Simulation summary

Compound	System	Theory	Remark	Result
clean silicon (001) 2×1 surface with SB steps of the rebonded type	reaction GeH4(g) → GeH3* + H* (dissociative adsorption) at two neighbouring rebonded atoms at a step's foot (bare Si and bare Si), 4.73 nm² supercell	HSE06-D3(BJ)//r²SCAN+rVV10	r2SCAN+rVV10 missed its lab check on barriers; other bonds change too; the steps were kept buckled, though a level form with spins is lower in some methods	barrier height referenced to the adsorbed state 0.31 eV
methylated a-SiO$_{2}$ representing SiOCH, with surface densities of 2.8 nm⁻² for Si-CH$_{3}$ and 1.4 nm⁻² for OH	reaction OH* + CF3COOH → O2CCF3* + H2O, surface cell area 1.45 nm²	optB88-vdW//r²SCAN+rVV10	r2SCAN+rVV10 missed its lab check on barriers; one patch of a glass that a learned potential made; the slab may have a lower form	surface reaction barrier starting from the adsorbed state 1.03 eV; ΔE$_{TS}$ (vs. separated reactants) 0.15 eV